First-principles data

Calculations on CsKMgH4 in Cmcm with r2SCAN shifted to the HSE06 gap yield a RI at 589 nm (along a) of 1.80, a refractive index nb at 589 nm of 1.81 and an index of refraction along c at a wavelength of 589 nm of 1.81.

With r2SCAN+rVV10 shifted to the HSE06 gap, we obtain for PuLaO2I2 in P4mm a refractive index perpendicular to the c axis at 589 nm of 2.14 and an index of refraction along c at a wavelength of 589 nm of 2.04.

Calculations on K2C2 in I4_1/acd with r2SCAN shifted to the HSE06 gap yield a refractive index perpendicular to the c axis at 589 nm of 1.64 and an index of refraction along c at a wavelength of 589 nm of 1.54.

With r2SCAN shifted to the HSE06 gap, we obtain for Be2CuBaF8 in C2/m a refractive index nb at 589 nm of 1.40, a refractive index at 589 nm in a direction 40° from the a axis of 1.41 and a n(589 nm) at 47° from c of 1.41.